Calculated properties

When an O atom (bonded to 3 In and 1 Zn; to 3 In without the defect; 3.56 Å from the defect) at an O vacancy (charge +2; the missing O was bonded to 4 In; nearest metals In at 1.7 Å, In at 2.5 Å, In at 2.7 Å, In at 2.7 Å and Zn at 3.5 Å) in amorphous indium-zinc oxide (1:1 In:Zn) is calculated with HSE06 on r2SCAN geometries (remark: such values missed their lab check; a learned potential made the glass; the structure isn't a minimum in HSE06), the oxygen-17 quadrupolar coupling C_Q is 2.55 MHz.

When an O atom (bonded to 1 In and 2 Zn; to 1 In and 3 Zn without the defect; 1.53 Å from the defect) at interstitial H (charge -1; as a hydroxyl; nearest metals Zn at 2.3 Å, Zn at 2.5 Å, Zn at 2.7 Å, In at 2.7 Å and In at 2.7 Å) in amorphous In-Zn oxide (In:Zn = 1:3) is calculated with LAK on r2SCAN geometries (remark: such values missed their lab check; a learned potential made the glass; it may ionize in a larger cell; metals trap two of the electrons, and in HSE06 such forms are almost never as stable as charge +1), the oxygen-17 quadrupolar coupling C_Q is 2.45 MHz.

When an O atom (bonded to 1 In and 2 Ga; 3.21 Å from the defect) at an O vacancy with one H 3.0 Å away (charge -1; as H on metal; the missing O was bonded to 2 Ga and 1 Zn; the metals nearest to the vacant site are Zn at 1.8 Å, In at 2.0 Å, In at 2.5 Å, Ga at 3.3 Å and Ga at 3.5 Å) in amorphous mixed oxide of indium, gallium and zinc in the atomic proportions 2:3:1 is calculated with HSE06 on r2SCAN geometries (remark: such values missed their lab check; a learned potential made the glass; metals trap two of the electrons, and in HSE06 such forms are almost never as stable as charge +1; includes a lasting rearrangement of the glass), the oxygen-17 quadrupolar coupling C_Q is 4.50 MHz.

We ran LAK on r2SCAN geometries on an O atom (bonded to 3 In and 1 Ga; 2.51 Å from the defect) at interstitial H (charge -1; as H on metal; nearest metals Ga at 1.7 Å, In at 2.0 Å, Ga at 2.6 Å, In at 3.6 Å and Ga at 3.7 Å) in amorphous indium-gallium oxide (3:1 In:Ga) (remark: such values missed their lab check; a learned potential made the glass; usually not the lowest form at this charge) and found that its oxygen-17 quadrupolar coupling C_Q is 2.22 MHz.

We ran LAK on r2SCAN geometries on an O atom (bonded to 3 In and 1 Zn; 2.77 Å from the defect) at an O vacancy (charge 0; the missing O was bonded to 4 In; nearest metals In at 1.8 Å, In at 2.1 Å, In at 2.2 Å, In at 2.8 Å and In at 3.5 Å) in amorphous In-Ga-Zn oxide (In:Ga:Zn = 4:1:1) (remark: such values missed their lab check; a learned potential made the glass; includes a lasting rearrangement of the glass) and found that its oxygen-17 quadrupolar coupling C_Q is -1.64 MHz.

We ran LAK on r2SCAN geometries on an O atom (bonded to 2 Ga and 2 Zn; 3.56 Å from the defect) at interstitial H (charge -1; as a hydroxyl; nearest metals Zn at 2.7 Å, Ga at 2.7 Å, Ga at 2.9 Å, In at 2.9 Å and Ga at 3.2 Å) in amorphous mixed oxide of indium, gallium and zinc in the atomic proportions 1:3:2 (remark: such values missed their lab check; a learned potential made the glass; metals trap two of the electrons, and in HSE06 such forms are almost never as stable as charge +1) and found that its oxygen-17 quadrupolar coupling C_Q is -2.78 MHz.

We ran LAK on r2SCAN geometries on an O atom (bonded to 1 Ga and 3 Zn; 3.39 Å from the defect) at interstitial H (charge -1; as a hydroxyl; nearest metals Zn at 2.4 Å, Zn at 2.5 Å, Zn at 2.6 Å, Zn at 2.6 Å and Ga at 3.2 Å) in amorphous gallium-zinc oxide (1:2 Ga:Zn) (remark: such values missed their lab check; a learned potential made the glass; metals trap two of the electrons, and in HSE06 such forms are almost never as stable as charge +1; includes a lasting rearrangement of the glass; the sign means little, as η is near 1) and found that its oxygen-17 quadrupolar coupling C_Q is -1.79 MHz.

When an O atom (bonded to 1 In and 2 Zn; 3.44 Å from the defect) at interstitial H (charge -1; as a hydroxyl; nearest metals Ga at 2.6 Å, Ga at 2.7 Å, In at 2.7 Å, In at 2.8 Å and In at 3.2 Å) in amorphous mixed oxide of indium, gallium and zinc in the atomic proportions 3:1:1 is calculated with HSE06 on r2SCAN geometries (remark: such values missed their lab check; a learned potential made the glass; metals trap two of the electrons, and in HSE06 such forms are almost never as stable as charge +1), the oxygen-17 quadrupolar coupling C_Q is 5.23 MHz.